Computed values

r2SCAN gives BiRuMnP$_{3}$ (Pm) a ρ of 7.835 g cm⁻³, an average nearest-neighbor distance of 2.301 Å, a unit-cell parameter a of 5.144 Å, a unit-cell parameter b of 3.049 Å, a length of lattice vector c of 6.201 Å and a lattice angle β of the conventional cell of 93.67 degrees.